La3 Mn2 N6 (space group I4/mmm) by r2SCAN -> unscreened plasma frequency 2.64 eV, root-mean-square Fermi velocity 3.21 ×10⁵ m/s, resistivity–mean free path product (ρλ) 25.3 ×10⁻¹⁶ Ω m², ωp,min 0.27 eV, highest plasma frequency ωp in any direction 3.23 eV, figure of merit ρλ along the optimal transport axis 17.0 ×10⁻¹⁶ Ω m²